Within r2SCAN+rVV10, Cs6CaCl8 in R-3 is found to have a d_NN(Ca–Cl) of 2.75 Å and a d_NN(Cs–Cl) of 3.42 Å.
NiPaIrO6 in P42nm was studied in r2SCAN+U, where its unsigned on-site spin magnetic moment (Ni, w/ SOC) equals 1.67 μ_B and its unsigned on-site spin magnetic moment (Ir, w/ SOC) equals 0.71 μ_B.
Within DFT-r2SCAN, V5Al3 in I4/mmm is found to have a V/N of 14.1 Å3/atom.
Within r2SCAN+U, Sr3CrTa2O9 in P-3m1 is found to have an imaginary dielectric function ε_2 (interband only) at 3 eV of 0.10 and an imaginary dielectric function ε_2 (interband only) at 5 eV of 0.76.